Li_i at the In core of the perfect 60° dislocation in InP (indium(III) phosphide) (F-43m) (Burgers vector 1/2⟨110⟩, line along ⟨110⟩, glide plane (111), core structure: glide set, with a 5/7 ring and a single period, one defect per 16.7 Å of line) was studied in r2SCAN (remark: this method missed its lab check in Si; only the best place tried, as it's hardly bound or is repelled; includes the potential of a charged line, which depends on the cell), where its segregation energy to the dislocation for charge state +1, sign chosen so that positive means attraction equals -0.01 eV. Within PBEsol + Landauer transport, the Mn-doped Σ5 (001) twist grain boundary of fcc Ir (substituted for Ir, areal solute concentration 2.71 atoms/nm²) (remark: the same calculation in r2SCAN missed its lab check on pure metals' clean boundaries; what a magnetic solute adds depends strongly on the functional; may not be converged) is found to have a solute contribution to the specific grain boundary resistance of 0.131 fΩ m², an ASR (area-specific resistance) of 0.732 fΩ m², a mean electron reflection probability of 59.9 % and a Landauer–Büttiker conductance per unit area of 0.8184 ×10¹⁵ S/m². Within PBEsol on HSE06 geometries, a Si dangling bond (backed by three Si) with added OH (charge 0; 0.5 Å into the amorphous HfO2 from the interface; nearest its centre are O at 0.5 Å, H at 1.0 Å and Si at 1.3 Å) in a stack of Si(001)–HfO2 interface (remark: atoms' shifts narrowly missed their lab check; one small model of the interface) is found to have a defect-induced initial-state Si 2p core-level shift for one atom 4.5 Å from the defect center of 0.00 eV, a defect-induced initial-state O 1s core-level shift for one atom 4.5 Å from the defect center of -0.03 eV and a change in Si 2p binding energy on introducing the defect (initial-state model, 3-atom average at 4.6 Å from the defect centre) of -0.02 eV. The etch step (*O)2SiF2 + HCl(g) + NH3(g) → (*O)SiClF2 + *OH + NH3(g) (HCl breaking the Si-O back bond, with NH3 as the proton's relay; once the site has reacted with 1 HF) on α-cristobalite SiO2(101) slab terminated by 4.9 single Si–OH groups per nm² of surface (cell area 1.63 nm²) was studied in r2SCAN+rVV10 (remark: a proton is already shared or passed in the adsorbed state), where its zero-point contribution to the pre-reaction co-adsorption energy of the two molecules equals 0.29 eV. Boron at an interstitial site in zinc-blende cadmium telluride (F-43m) (Δμi = 0 for all elements, relative to the elemental phases) was studied in rev-vdW-DF2 with HSE06 band edges (remark: a lower state may be missing; not checked against measurements), where its defect formation energy at mid-gap equals 3.29 eV and its favored charge state for the Fermi level at the gap center equals 1 e. Within rev-vdW-DF2 with HSE06 band edges, Rh on Ti's site in rhombohedral BaTiO3 (R3m) (with the pure elements as reservoirs) (remark: not checked against measurements) is found to have a defect formation energy at mid-gap of 7.42 eV and a favored charge state for the Fermi level at the gap center of -1 e. Within PBEsol, Zr on Si's site near Si on Co's site in CoSi2 (Fm-3m) (remark: not checked against measurements) is found to have a formation energy relative to that of off-center Zr on Co's site of -0.27 eV. Si on P's site in zinc-blende GaP (F-43m) (net spin 1 μB at charge 0 and 0 μB at charge -1) was studied in HSE06 (remark: such energies were too low in their lab check), where its Eem^vert (e⁻ capture, initial q = 0) equals 1.91 eV and its vertical excitation energy from the VBM to the defect level, initial charge state 0 equals 0.35 eV. Within LAK on r2SCAN geometries, an O atom (bonded to 4 In; 3.28 Å from the defect) at interstitial H (charge -1; as H on metal; nearest metals In at 1.8 Å, In at 2.0 Å, Ga at 2.4 Å, Ga at 3.3 Å and Ga at 3.6 Å) in amorphous In-Ga-O with In:Ga = 2:1 (remark: such values missed their lab check; a learned potential made the glass; usually not the lowest form at this charge) is found to have a nuclear quadrupole coupling constant C_Q of ¹⁷O of 3.19 MHz. interstitial oxygen near the interface between amorphous HfO2 and the underlying amorphous InGa3Zn2O8 (3.4 Å from interface 2 in a-HfO2, coordinated by 2 Hf and 1 O in the +2 charge state and by 3 Hf in the -2 charge state) was studied in r2SCAN (remark: one site in one model; includes a wider rearrangement of the stack; not converged with the cell's size; the same calculation in HSE06 missed its lab check), where its U_eff (q = +1) equals 0.63 eV. Zn-substituted rocksalt CaO (8 Zn_Ca per 16-f.u. cell) (single SQS, zero stress, space group P1, pseudocubic axes with a ≤ b ≤ c) was studied in PBEsol (remark: not checked against measurements; includes local shifts around the defects), where its mean polar displacement Δ_Ca along a equals 0.017 Å, its average polar shift of Ca in the b direction equals 0.003 Å, its average Ca polar off-centering along c equals 0.006 Å and its P_ion (formal charges) equals 5.4 μC cm⁻². Within PBEsol on HSE06 geometries, an aluminum-on-silicon substitution in zircon-type ZrSiO4 (charge 0, spin 1/2, about Cs symmetry, nucleus: Al with 4 O at 1.70 to 1.82 Å, part of the defect, 1.82 Å from the atom with the most spin) (remark: a lower, rearranged state exists; the isotropic part lacks core polarization) is found to have an isotropic hyperfine parameter a for ²⁷Al of -18.1 MHz and a b(²⁷Al) = (A∥ − A_iso)/2 of 0.77 MHz. An In atom (bonded to 5 O at 2.10 to 2.24 Å) in amorphous phase of In-Ga-Zn-O with 10:1:1 cation stoichiometry (pristine, quenched model 7) was studied in r2SCAN (remark: such values missed their lab check, which had only other elements; a learned potential made the glass; the sign means little, as η is near 1), where its C_Q (e²qQ/h) of ¹¹⁵In equals 187 MHz and its electric field gradient asymmetry parameter equals 0.92. Within DD-RSH-CAM, Re on Hf's site in HfZrO4 (P21) (an ordered alloy) is found to have a d_min(Re–O), q = -5 of 2.03 Å and a Re off-site displacement, q = -5 of 0.99 Å. Vacancy-mediated silver diffusion in IrO2 (iridium dioxide) (P4_2/mnm) (replacing iridium, with an iridium-site vacancy as its partner) was studied in RPBE on r2SCAN geometries (remark: the same calculation in r2SCAN missed its lab check; a structure wasn't relaxed in its final electronic state), where its activation energy of diffusion at a fixed vacancy concentration equals 3.93 eV. Within r2SCAN, a Ga atom (bonded to 5 O at 1.86 to 2.33 Å) in amorphous In-Ga-Zn oxide (In:Ga:Zn = 2:1:2) (defect-free, quenched sample 5) (remark: such values missed their lab check; a learned potential made the glass; the sign means little, as η is near 1) is found to have a NQCC C_Q for Ga-71 of 15.4 MHz and an electric field gradient asymmetry parameter of 0.93. The vacancy-aluminum pair (V_Zn–Al_Zn) in cubic zinc(II) sulfide (charge -1, Cs symmetry, local vibrational mode: the 3rd highest of 5 found about its light atoms) was studied in PBEsol at r2SCAN's lattice (remark: the defect has a further local mode, which wasn't calculated), where its harmonic wavenumber for a supercell of 64 lattice sites with single-k-point sampling equals 399 cm-1. gaseous BClI (name: chloroiodoboron) was studied in binary-encounter-Bethe (BEB) theory on G0W0 levels//ωB97X-D3(BJ) (remark: not checked against measurements), where its rate coefficient for ionization by electron impact (Maxwell–Boltzmann distribution, k_BT_e = 2 eV) equals 4.6e-16 m³/s, its rate coefficient for ionization by electron impact (Maxwell–Boltzmann distribution, k_BT_e = 3 eV) equals 3.3e-15 m³/s, its rate coefficient for ionization by electron impact (Maxwell–Boltzmann distribution, k_BT_e = 5 eV) equals 1.9e-14 m³/s and its rate coefficient for ionization by electron impact (Maxwell–Boltzmann distribution, k_BT_e = 10 eV) equals 8.8e-14 m³/s. Within r2SCAN+rVV10, a shorted capacitor of wurtzite Al0.67Sc0.33N (0001) between Ti-ended TiN(111) electrodes (8 cation planes thick, ordered alloy with zigzag chains of the rarer cation, rock-salt TiN strained to fit the film, abrupt single-domain model, with 1/3 H added for each outermost cation at its top interface) (remark: not checked against measurements; the electrode is strained by up to 5.6%) is found to have a polarisation-induced change in mean electron barrier Δφn (both interfaces, up state minus down state) of -0.19 eV, an areal energy difference ΔE/A (polarised up minus polarised down) of -0.40 J/m² and a voltage on the top electrode that equalizes the depths of the two ferroelectric wells, to first order of 0.17 V. A platinum-on-magnesium substitution in MgO (magnesia) (Fm-3m) (μ_tot(q = 0) = 2 μB, μ_tot(q = -1) = 1 μB) was studied in HSE06 (remark: such barriers missed their lab check, and real ones can be far lower), where its electron capture barrier from Marcus theory (initial charge state 0) equals 0.01 eV, its classical hole-capture energy barrier from the crossing of the configuration-coordinate curves, initial charge -1 equals 2.30 eV and its ΔEb for h⁺ capture (Marcus), initial charge state -1 equals 1.84 eV. Within r2SCAN ΔSCF on r2SCAN+rVV10 geometries, a C atom (in a molecule with no bond to the surface; bonded to 3 H and Al; one of 2 alike) of intact adsorbed AlMe2(OiPr) on Ru(0001) with 1 ML of H in fcc sites (adsorbed at an areal density of 0.99/nm²) (remark: not checked against measurements; at best metastable, as a reacted form is lower) is found to have a C 1s CLS (reference: C bonded to 3 H and Al in gas-phase Al(CH3)2(OiPr), work function φ of the adsorbate-free surface added) of -1.65 eV, an initial-state part of the C 1s shift (relative to C bonded to 3 H and Al in gaseous AlMe2(OiPr), after adding the adsorbate-free surface's work function) of -0.04 eV and a final-state (screening) part of the C 1s shift (relative to C bonded to 3 H and Al in gaseous AlMe2(OiPr), after adding the adsorbate-free surface's work function) of -1.61 eV. An O atom (neighbours Ga at 1.85 Å (which has 4 O), Ga at 1.94 Å (5 O), In at 2.20 Å (6 O)) in amorphous phase of In-Ga-Zn-O with 1:2:1 cation stoichiometry (quenched structure 6, no defects, broadening of 1 eV, energy axis shifted so the ZnO peak matches experiment) was studied in LAK with a full core hole on r2SCAN geometries (remark: such values missed their lab check; a learned potential made the glass), where its O K-edge absorption threshold (taken at a cross-section of 0.25 Mb) equals 531.90 eV, its center of gravity of the O K-edge absorption from 528 to 548 eV equals 538.77 eV, its O K-edge XAS peak position (1st of 4 peaks) equals 534.2 eV, its E_peak (O K-edge XAS, 2nd of 4 peaks) equals 538.4 eV, its hν at O K-edge XAS peak 3 of 4 equals 541.1 eV and its energy of the 4th of 4 peaks in the oxygen K-edge X-ray absorption spectrum equals 546.1 eV. an extra Rh atom in amorphous TiO2 (mean over cells' lowest sites) was studied in HSE06 on r2SCAN geometries (remark: not checked against measurements; a learned potential made the glass), where its charge-state transition level (2+/3+) referenced to the VBM equals 2.72 eV and its charge-state transition level (+/2+) referenced to the VBM equals 2.75 eV. An ordered monolayer of the sulfonic acid C4H10O3S (R-SO3H → RSO3* + ½ H2, R = butyl) on bare Al(111) (4.84 molecules per nm², 1 per cell) was studied in BEEF-vdW on rev-vdW-DF2 geometries (remark: this kind of calculation missed its lab check; such changes were mostly too negative; a thicker slab binds a little more weakly), where its work-function modification Δϕ due to the coating equals -1.89 eV.